Compound & Space group & Case & Theory & Remark & Result \\
\hline
HfTi3C3Si & R3m & - & HSE06 & - & volume per atom 12 Å^3/atom \\
RbHgBr3 & Pm-3m & on the lattice of CsHgBr3 & TPSS & - & average DOS within approximately ±0.2 eV of the Fermi level 0.168 states/eV per atom \\
CrMnPt$_6$ & P4/mmm, #123 & - & PBEsol+DMFT & - & largest long-lived d-shell local moment in the paramagnetic state 3.977 μB; largest instantaneous d-electron local moment 4.080 μB \\
RuNi3 & Pm-3m & - & PBEsol & - & lowest q = 0 optical phonon frequency ν$_{opt}$ (minus sign if imaginary) 194.9 cm⁻¹ \\
TaCu$_3$ & Fm$\bar{3}$m, #225 & - & HSE06 & without LO-TO splitting & maximum zone-center phonon frequency (no LO-TO splitting) 219 cm⁻¹ \\
CaYZn$_2$Ga$_2$ & P$\bar{3}$m1, #164 & biaxially strained by +1% in the (0001) plane & r2SCAN & - & cell parameter a 4.441 Å; unit cell dimension c 7.399 Å; volumetric mass density 5.245 g/cc; average nearest-neighbor distance ⟨d$_{NN}$⟩ 2.764 Å; minimum first-shell distance around Y 3.053 Å; longest Y bond length in the first coordination shell 3.053 Å \\
Ti$_4$Mo$_3$ & C2/m, #12 & - & SevenNet-l3i5 (machine-learned potential) & - & Voigt–Reuss–Hill shear modulus 29.37 GPa; Hill-averaged Young's modulus 83.16 GPa; ν$_H$ 0.416; speed of sound (longitudinal, polycrystalline) 5.360 km s⁻¹; S-wave velocity of the polycrystalline material 2.035 km s⁻¹; elastic-constant Debye temperature T$_D$ 272.6 K \\
CoAu5In2Bi2 & P3m1 & at 1 GPa & PBEsol & doubtful & average DOS within approximately ±0.2 eV of the Fermi level 0.476 states/eV per atom \\
CaTeF$_6$ & C2/m, #12 & - & MS1 & - & computed lowest direct band-gap energy E$_{dir}$ 4.668 eV \\
Gd$_2$Sn$_2$O$_7$ & Fd$\bar{3}$m, #227 & +5.4% shear deformation between [110] and [001] & PBEsol & - & net magnetization 1.3 μ_B/atom \\
ZrTiMn2Co2 & Imm2 & - & r2SCAN & doubtful & net magnetization 0.8 μ_B/atom \\
CaTi2O4-type Fe$_3$O$_4$ & - & under 5 GPa & r2SCAN & not the ground state & longest Fe bond length in the first coordination shell 2.133 Å; volumetric change -2.184 % \\